Calculated properties

* Y2AuB2 [Cmmm]: r²SCAN Re ε_r at 633 nm wavelength -3.6, imaginary permittivity ε″ at 633 nm 7.0